Simulation summary

We ran r²SCAN on Mn2WGa [Fm-3m] (remark: metallic, and in good metals electrons carry most of the heat) and found that its K/μ is 2.42, its compressional wave velocity is 4.68 km s⁻¹, its transverse sound velocity is 2.42 km s⁻¹, its average acoustic velocity is 2.71 km s⁻¹, its ΘD is 333 K and its minimum lattice thermal conductivity is 0.90 W/(m K).